When a neutral Ta-on-Mo antisite in TaNb6MoC4 (P3m1) (48-atom cell, from the pure elements) is calculated with PBEsol, the defect formation energy is -0.60 eV.
When a neutral S-on-Re antisite in MoReS2Te2 (Imm2) (24-atom cell, from the pure elements) is calculated with MACE-MPA-0 (machine-learned potential), the defect formation energy is 2.49 eV.